[B2GP-PLYP-D3(BJ)//ωB97X-D3(BJ)] gaseous OsS2, name: osmium disulfide (remark: not checked against measurements; spin-contaminated): adiabatic ionization energy = 8.44 eV